Simulation summary

formula; symmetry; system; theory; remark; result
O2/α-Al2O3(0001) (clean surface); -; adsorbed without dissociation, 0.73/nm²; r2SCAN+rVV10; -; "shortest O_ads–Al_surf bond distance 2.15 Å; largest change in O-O bond length on adsorption 0.003 Å"
gas-phase reaction RhCp(CO)2 → RhCp(CO) + CO; -; -; CCSD(T)//PBE0-D3(BJ); "not checked against measurements; a ground state's spin is unsure"; reaction enthalpy at 298 K 226.8 kJ mol⁻¹
gaseous TaCl3I⁺; -; singlet, cation of: trichloroiodotantalum; ωB97X-D3(BJ); -; "center-to-ligand Ta-Cl separation 2.206 Å; r(Ta-I) 2.521 Å; angle subtended at Ta by two Cl atoms 110 degrees; Cl–Ta–I valence angle 109 degrees"
InAs:Y (F-43m, [Y] = 1.1×10²¹ cm⁻³, 6.25% of the In sublattice); -; periodic impurity array (q = 0), undoped r2SCAN+rVV10 latt. params., w/o SOC; LAK on r2SCAN geometries; not checked against measurements; "mean energy of the second-lowest Y d level in the conduction band (above the valence band edge) 4.21 eV; bottom of the second-lowest Y d level in the conduction band (above the valence band edge) 3.74 eV; top of the second-lowest Y d level in the conduction band (above the valence band edge) 4.78 eV; filling of the second-lowest Y d level in the conduction band 0.0 %; share on Y of the second-lowest Y d level in the conduction band 33 %"
InMe3 adsorbed on bare rutile SnO2(110); -; coverage 0.78 per nm², reacted: split into InC2H6 (on O) and CH3 (on O), 1 In-C bond opened; RPBE-D3//r2SCAN+rVV10; "not checked against measurements; electrons probably enter the slab's conduction band, so it's sensitive to the cell and method; depends on the slab's thickness"; reaction energy for chemisorption from the gas, with reaction at the surface (negative = exothermic) -3.10 eV
CdS; P63mc, #186; T2-type planar fault (I3) lying on (0001); PBEsol on r2SCAN geometries; not checked against measurements; fault energy per unit area 7.3 mJ/m²
Si3N4; P63/m; β-Si3N4-type structure, in biaxial tension in (0001), equal strains in the plane, free along its normal; PBEsol; not checked against measurements; "biaxial σ_ideal (true stress, first peak) 43.1 GPa; biaxial engineering strain at peak stress 13.1 %"
monoclinic Ga2O3; -; interstitial Si (Si_i), under the most favourable growth conditions for the dopant, Δμ_Si = -2.33 eV relative to the elemental phase; r2SCAN with HSE06 band edges + a hydrogenic model with r2SCAN's band mass; "a lower state may be missing; not checked against measurements"; "defect formation energy at the valence band maximum (q = +1) 2.73 eV; defect formation energy at the valence band maximum (q = 0) 6.89 eV"
Bi (single atom) / free-standing 1L h-BN with divacancy; -; -; HSE06+rVV10 on r2SCAN+rVV10 geometries; "not checked against measurements; leaving the opening costs more"; out-of-plane migration barrier through the layer from the landing site 2.57 eV
fcc Rh(111) / 4 atomic planes of Mo2N (fcc metal with ordered N in half of its octahedral holes)(001) / fcc Rh(111) junction; -; written from the bottom layer up, lattice-matched with 15:5:15 surface cells, strains up to 2.5%, close-packed rows misoriented by 4° at the lower interface and 4° at the upper, upper lead a twin of the lower; LAK + Landauer transport; "the same calculation in r2SCAN missed its lab check on sharp joins of pure metals; an idealized interface"; "RA product 2.49 fΩ m²; mean reflection coefficient for electrons 84.9 %; Landauer conductance per unit cross-sectional area 0.3406 ×10¹⁵ S/m²"
Al9Sr5; R-3m, #166; DFT-r2SCAN optimised crystal structure; HSE06 + Boltzmann transport with a constant mean free path; not checked against measurements; "three-axis average of the transverse orbital MR at a field-mean free path product of 100 T nm 3.9 %; three-axis average of the transverse orbital MR at a field-mean free path product of 1000 T nm 110 %; orbital LMR at B × MFP = 100 T nm (mean of three axes) 2.2 %; orbital LMR at B × MFP = 1000 T nm (mean of three axes) 32 %"
bare W(110); -; "surface W atom (bonded to 10 W, and to Br of the adsorbate; level with the adsorbate-free surface's top heavy atom; one of 6 alike) beside intact adsorbed HfBr4, coverage 0.88 per nm²"; r2SCAN on r2SCAN+rVV10 geometries; at best metastable, as a reacted form is lower; "Bader atomic charge q(W) in the electronic ground state 0.10 e; final-state partial charge on W from Bader analysis, including the charge of the core hole -0.47 e; initial-state W 4f7/2 CLS range over like atoms (max − min) 0.13 eV"
Ti(CH3CH(CH2)CH3)(N(CH3)2)2Cl adsorbed on Al-terminated γ-TiAl(110); -; -; r2SCAN+rVV10//rev-vdW-DF2; "the same calculation in rev-vdW-DF2 missed its lab check; the slab's lower magnetic state isn't used"; formation energy with Ti(s), CH4(g), NH3(g), HCl(g) and H2(g) as reference species 2.37 eV
gaseous Ir(CO)(PMe3); -; name: carbonyl(trimethylphosphine)iridium; ωB97X-D3(BJ); -; "q_Hirshfeld(Ir) -0.23 e; total Hirshfeld charge of the carbon monoxide ligand -0.06 e; Hirshfeld charge on the trimethylphosphine ligand 0.29 e; Hirshfeld Nα − Nβ for the Ir atom 1.02; Hirshfeld spin on the bound CO -0.03; net spin population on the trimethylphosphane ligand from Hirshfeld partitioning 0.01"
EI fragmentation of gaseous Co(NO) to Co⁺ (Co(NO) + e⁻ → Co⁺ + NO + 2e⁻); -; -; CCSD(T)//ωB97X-D3(BJ); "not checked against measurements; a ground state's spin is unsure; lacks the spin-orbit correction"; thermochemical onset at 0 K 8.73 eV
Cu; Fm-3m; free-standing 3.92 nm thick (111) film, 19 atomic layers, 300 K, current along [1-21]; PBEsol on rescaled r2SCAN geometries; not checked against measurements; "ballistic conductance per unit width G/W 55.0 G₀/nm; ballistic conductance normalised to cross-sectional area 1.09 ×10¹⁵ S/m²; ballistic G/A as a fraction of the bulk value 0.959; σ/σ_bulk (same constant τ) 0.931"
amorphous Ta2O5 with 4.7 OH per nm²; -; "MoCl5 adsorbed on a full inhibitor layer of bis(dimethylamino)dimethylsilane (bound by SiMe2(NMe2)2 + H* → SiC4H12N* + C2H7N; 3.1 per nm²), less one molecule per cell,, 1.27 nm² cell"; r2SCAN+rVV10; "not checked against measurements; one patch of a glass that a learned potential made; the adsorbed precursor is ionized, so this holds only at about one per cell; the slab has a lower form"; molecular E_ads, negative for exothermic adsorption -1.01 eV
bare Ru(0001) surface; -; ordered monolayer of the phosphonic acid C11H26NO3P (R-PO(OH)2 → RPO3H* + ½ H2, R = 11-aminoundecyl), 3.17 molecules/nm², 1 per cell; optB88-vdW on rev-vdW-DF2 geometries; not checked against measurements; energy of reaction per attached molecule starting from the unfunctionalised substrate and the gas (negative if downhill) -3.34 eV
COH adsorbed at the (011) face of PtSi with Si termination (axis convention b < a < c); -; -; optB88-vdW//rev-vdW-DF2; "the same calculation in rev-vdW-DF2 missed its lab check; the surface itself rearranges"; formation energy relative to CH4(g), H2O(g) and H2(g) 2.52 eV
a-InGaZnO4 at a low density of 5.24 g/cm³; -; "O atom (bonded to 1 Ga and 3 Zn; 3.07 Å from the defect) at an O vacancy holding two H (charge +2; as one H on metal and a hydroxyl; the missing O was bonded to 2 In and 2 Zn; nearest metals Zn at 1.9 Å, Zn at 2.0 Å, In at 2.3 Å, In at 2.7 Å and Ga at 3.5 Å)"; LAK on r2SCAN geometries; "such values missed their lab check; a learned potential made the glass; the sign means little, as η is near 1"; NQCC C_Q for ¹⁷O -2.79 MHz
V2B3; Cmcm; -; PBEsol; not checked against measurements; "Sharvin conductance per unit area through the (001) plane 0.887 ×10¹⁵ S/m²; Sharvin conductance per unit area through the (100) plane 0.739 ×10¹⁵ S/m²; Sharvin conductance per unit area through the (010) plane 0.615 ×10¹⁵ S/m²; Sharvin conductance per unit area through the (110) plane 0.736 ×10¹⁵ S/m²; Sharvin conductance per unit area through the (101) plane 0.779 ×10¹⁵ S/m²; Sharvin conductance per unit area through the (011) plane 0.882 ×10¹⁵ S/m²"
adsorbate-free (111) surface of CoSi2 with Si/Co/Si as its top three atomic layers; -; C atom (bonded to 3 H and C) of intact adsorbed EtCOOH, surface concentration Γ = 0.91 nm⁻²; RPBE ΔSCF on r2SCAN+rVV10 geometries; "its lab check passed, but had no case like this; at best metastable, as a reacted form is lower; the hole is probably overscreened in this small cell; a charge-transfer final state, so the main line may lie higher"; EB(C 1s) (EF = 0, calibrated to one experimental line) 285.76 eV
SiOH* → OH* + Si* on the (110) face of Mo3Si terminated by Si; -; -; optB88-vdW//rev-vdW-DF2; not checked against measurements; ΔEr (each adsorbed species calculated separately) 0.05 eV
Cs–Ta pair (neutral atoms, isolated); -; lowest-lying state found, classical elastic scattering, repulsive part of the interaction, vs. relative kinetic energy; scalar-relativistic CCSD(T); "not checked against measurements; less sure, as one determinant describes the pair poorly"; "elastic momentum-transfer cross section Qm at 100 eV 6.01 Å²; elastic momentum-transfer cross section Qm at 300 eV 3.82 Å²"
C54 Si2Ti; -; Ti vacancy (V_Ti); r2SCAN; not checked against measurements; "defect relaxation volume -3.3 Å³; biaxial strain coefficient of the formation energy, (001) plane, tensile strain positive 68 meV/%; formation energy change per unit tensile strain under [100] uniaxial stress 51 meV/%"
Mo substituting for Si at the (211) twin boundary in C11b MoSi2; -; one antisite atom per 0.85 nm²; r2SCAN; not checked against measurements; E_seg at the most stable segregation site, relative to a substitutional site in bulk MoSi2 (negative if bound) -3.14 eV
the reaction SiH4* → SiH3* + H* on Co/Si-terminated CoSi(100) precovered with 8.5 Cl per nm²; -; 1.17 nm² cell; harmonic transition-state theory on rev-vdW-DF2; "this method missed its lab check on clean surfaces' barriers; the surface itself rearranges"; "log10 of the rate constant of the forward reaction in s⁻¹ at 200 °C 1.8; log10 of the rate constant of the forward reaction in s⁻¹ at 300 °C 3.3; log10 of the rate constant of the forward reaction in s⁻¹ at 400 °C 4.3; log10 of the reverse rate constant in s⁻¹ at 300 °C, per site at unit coverages 7.9; common logarithm of the reaction probability per surface collision from the gas phase at 300 °C, layer blocking not included -8.8"
PRhTa; Pnma, #62; geometry optimized at the r²SCAN level, axis convention b < a < c; r2SCAN; -; Sharvin conductance per unit area through the (111) plane 0.478 ×10¹⁵ S/m²
rutile-structured TiO2 with 2 aluminum substituted for titanium and 1 missing oxygen atom per 16 formula units; -; lowest-energy configuration found, (110) film strained 50% of the way to the IrO2 lattice, space group Cm, ideal rutile axes with a ≤ b; LDA; "the same calculation in r2SCAN+rVV10 missed its lab check; the rutile cell can't hold a distortion that may lower it; for one orientation of the dopants; the cell is polar, so this may be a frozen ferroelectric's response; r2SCAN+rVV10 missed a lab check of how strain shifts anatase's soft mode; undoped rutile TiO2 comes out much too soft"; "soft-mode frequency along the a axis 99 1/cm; soft-mode frequency along the b axis 99 1/cm; soft-mode frequency along the c axis 123 1/cm; fractional soft-mode contribution to ε_ion along a 0.14; ratio of the soft-mode dielectric strength to the ionic permittivity along b 0.14; soft-mode dielectric strength normalised to the sum over all polar phonons (E ∥ c) 0.11"
gaseous SiH3(nBu); -; name: butylsilane; ωB97X-D3(BJ); -; "center-to-ligand Si-H separation 1.489 Å; center-to-ligand Si-C separation 1.873 Å; minimum bond angle θ(C–Si–H) 110 degrees; max. bond angle C-Si-H 111 degrees; angle subtended at Si by two H atoms 108 degrees"
Si(100)-(2×1), with one H on each dimer atom; -; "etch step (*Ge)2(*GeH)SiF + HF(g) + H2O(g) → (*Ge)(*GeH)SiF2 + *GeH + H2O(g) (HF breaking the Si-Ge back bond, with H2O as the proton's relay; Ge in place of three of the site's Si neighbours), 1.18 nm² cell"; r2SCAN+rVV10; "this method missed its lab check on barriers; a higher saddle may lie on the way; the saddle covers only a later part of the step"; "energy barrier from the adsorbed state 1.03 eV; ΔETS (relative to the separated reactants) 0.14 eV"
amorphous oxide with a metal composition of In:Ga:Zn = 5:1:6; -; "O atom (neighbours Zn at 1.95 Å (which has 5 O), Zn at 2.04 Å (5 O), In at 2.15 Å (5 O), In at 2.27 Å (5 O); 2.74 Å from the defect) at interstitial H (charge -1; as H on metal; nearest metals In at 1.8 Å, Zn at 2.2 Å, Zn at 2.5 Å, Zn at 3.2 Å and In at 3.3 Å)"; r2SCAN; "such values missed their lab check; a learned potential made the glass; usually not the lowest form at this charge"; "NQCC C_Q for ¹⁷O -2.38 MHz; quadrupolar asymmetry 0.41"